First-principles data

Within PBE+D3(BJ), CdHg₃I₈ in P-42m, no. 111 is found to have a hole eff. mass (directional harmonic avg.) of 0.484 m_e. Within r²SCAN, K2CuSb in Cmcm (-2% biaxial strain in the (001) plane) is found to have a hole eff. mass (directional harmonic avg.) of 1.339 m_e, an E_strain of 3.290 meV/atom and an average in-plane stress (σxx + σyy)/2 (tensile > 0) of -0.766 GPa. Within PBE, thortveitite-type Mg₂As₂O₇ in C2/m, no. 12 (uniaxial strain ε = +2% along [100]) (remark: doubtful) is found to have a hole eff. mass (directional harmonic avg.) of 2.750 m_e. Within PBEsol, B4SbAs2P in P-42m is found to have a hole eff. mass (directional harmonic avg.) of 0.239 m_e. Within PBEsol, SrLaGaO₄ in I4mm, no. 107 (+1.5% (110) biaxial strain) (remark: doubtful) is found to have a hole eff. mass (directional harmonic avg.) of 1.052 m_e. HfSiO₄ in C2, no. 5 was studied in PBEsol+U (remark: doubtful), where its hole eff. mass (directional harmonic avg.) equals 2.093 m_e. GeSc₂Te₄ in Cmme, no. 67 was studied in r²SCAN (remark: doubtful: the gap is so narrow that the bands may be inverted), where its hole eff. mass (directional harmonic avg.) equals 0.335 m_e. Within PBE, SnGeSi10 in Cm is found to have a hole eff. mass (directional harmonic avg.) of 0.200 m_e.